Computed values

Crystal  Space group  System  Functional  Remark  Surface energy [J/m2]
monoclinic Sc2AlNbO7(010) slab  Cm  8.9-Å-thick slab  vdW-DF3-opt1  doubtful: it includes the strain energy of another functional's geometry  1.38
orthorhombic Mg3S2Se(100) slab  Immm  7.4-Å-thick slab  HSE12s  doubtful: it includes the strain energy of another functional's geometry  0.84
triclinic Cu8GaAl2(100) slab  P-1  10.6-Å-thick slab  LDA  doubtful: it includes the strain energy of another functional's geometry  1.91
monoclinic Mg2Cr2O7(110) slab  C2/m  9.9-Å-thick slab  HSE  doubtful: it includes the strain energy of another functional's geometry  0.18
orthorhombic PbCdSnTe3(100) slab  Imm2  4.4-Å-thick slab  vdW-DF2  doubtful: it includes the strain energy of another functional's geometry  0.18
CuIn  P6/mmm  (10-10) surface, 6.1 Å film  WC  doubtful: it includes the strain energy of another functional's geometry  1.19
tetragonal Ta2WMo(110) slab  P4/mmm  4.5-Å-thick slab  EAM (force field)  -  2.15
orthorhombic Na2PdSe2(100) slab  Cmc21  5.5-Å-thick slab  LDA  doubtful: it includes the strain energy of another functional's geometry  0.95
Ag2HgSnS3Te  Cm  (010) surface, 4.1 Å film  HSE  -  0.32
monoclinic CoNi2(001) slab  C2/c  12.0-Å-thick slab  r²SCAN  -  2.21
Hf2NiCu3Al2  P3m1  (11-20) surface, 6.2 Å film  vdW-DF  doubtful: it includes the strain energy of another functional's geometry  1.88
tetragonal La2NiAl4Ge2(101) slab  I4/mmm  12.4-Å-thick slab  GGA-PBEsol  -  1.24